Computed values

When Cu$_2$Mg$_2$AsP (Imma) is calculated with rVV10 (remark: doubtful: it includes the strain energy of another functional's geometry), the energy of mixing from MgCuAs and MgCuP in the P4/nmm structure is 6.824 meV/atom.